Computed values

CaCu₂GeSe₄ (space group I4̄2m, No. 121) was studied in HSE06, where its theoretical band-gap energy equals 1.77 eV.
CaPt₃Al₅ (space group Cmcm, No. 63) was studied in r2SCAN, where its absorption cross section per particle volume (C_abs/V) for a small sphere immersed in water, 400 to 700 nm equals 27 μm²/μm³ and its absorption cross section per particle volume (C_abs/V) for a small sphere immersed in water, 700 to 1350 nm equals 4.0 μm²/μm³.
C₂₂H₂₈F₂O₉ (space group C2, No. 5) was studied in r2SCAN+rVV10, where its hole band mass in a direction inclined at 5° to [001] equals 4.1 m0, its effective hole mass along a direction tilted 5° from the normal to the b–c plane equals 16 m0 and its hole mass along the b-axis equals 20 m0.
Within r2SCAN, Ni₈Pt₂Si (space group C2/m, No. 12) is found to have an elastic tensor component C46 of 1.4 GPa.
Within r2SCAN, Sc₅Pt₄Au (space group P4/mmm, No. 123) is found to have a ρλ along the worst axis of 13.3 ×10⁻¹⁶ Ω m².
Within r2SCAN, RhGa₁₂Al₆ (space group P1̄, No. 2) is found to have a 4d orbital population per Rh atom (occupied states) of 8.5, a normalized first moment of the occupied Rh 4d projected density of states about E_F of -3.62 eV, a 4s orbital population per Ga atom (occupied states) of 1.1, a normalized first moment of the occupied Ga 4s projected density of states about E_F of -5.92 eV, a 4p orbital population per Ga atom (occupied states) of 1.9 and a normalized first moment of the occupied Ga 4p projected density of states about E_F of -4.06 eV.
Li₂PuN₂ (space group P3̄m1, No. 164) was studied in r2SCAN, where its ρλ along the worst axis equals 325 ×10⁻¹⁶ Ω m² and its charge-current spin polarization P_j equals 100 %.
Sr₂CaUN₄ (space group P2/m, No. 10) was studied in r2SCAN, where its zz component of the Ca electric-field-gradient tensor in its principal axis system equals -4.01 ×10²¹ V/m², its asymmetry parameter η of the Ca EFG tensor equals 0.54, its magnitude of the Ca quadrupole coupling constant equals 3.96 MHz, its maximum calcium nuclear quadrupole resonance (NQR) frequency equals 0.823 MHz, its zz component of the U electric-field-gradient tensor in its principal axis system equals -37.6 ×10²¹ V/m² and its asymmetry parameter η of the U EFG tensor equals 0.40.
Within r2SCAN + SOC, Y₄RuCl₄ (space group C2/c, No. 15) is found to have a valence-band spin splitting of 0.00 meV, a valence-band spin-splitting strength α_v of 0.00 eV Å, a spin splitting Δ_CB of 0.00 meV and a conduction-band spin-splitting constant α of 0.00 eV Å.
KMnPaO₅ (space group C2/c, No. 15) was studied in r2SCAN+U, where its magnitude of the spin contribution to the manganese magnetic moment in the presence of SOC equals 2.45 Bohr magnetons and its net spin moment with SOC equals 3.00 μB per formula unit.
Within r2SCAN, Ag4GaAl3 (space group C2/m) is found to have a 3p orbital population per Al atom (occupied states) of 2.4 and a normalized first moment of the occupied Al 3p projected density of states about E_F of -4.09 eV.
Within r2SCAN+rVV10, In₅SnSb₃Te (space group P1, No. 1) is found to have a bulk modulus of 42.5 GPa.
Within r2SCAN, Hf₂PdAl₃ (space group P6₃/mmc, No. 194) is found to have a bulk modulus B_0 of 140 GPa.
Within r2SCAN, Hf₂ZrGa₂ (space group P4/mbm, No. 127) is found to have an average Bader charge of Hf of 1.10 e, an average Bader charge of Zr of 0.93 e and an average Bader charge of Ga of -1.56 e.
Within r2SCAN+rVV10, Rb2NaGeBr5 (space group Cmc21) is found to have a zz component of the Na electric-field-gradient tensor in its principal axis system of 0.56 ×10²¹ V/m², an asymmetry parameter η of the Na EFG tensor of 0.08, a magnitude of the Na quadrupole coupling constant of 1.42 MHz, a maximum sodium nuclear quadrupole resonance (NQR) frequency of 0.710 MHz, a zz component of the Ge electric-field-gradient tensor in its principal axis system of -3.48 ×10²¹ V/m² and an asymmetry parameter η of the Ge EFG tensor of 0.62.
Within r2SCAN+rVV10, Ca3SbP (space group Pmma) is found to have an absorption cross section per particle volume (C_abs/V) for a small sphere immersed in water, 400 to 700 nm of 7.6 μm²/μm³ and an absorption cross section per particle volume (C_abs/V) for a small sphere immersed in water, 700 to 1350 nm of 0.82 μm²/μm³.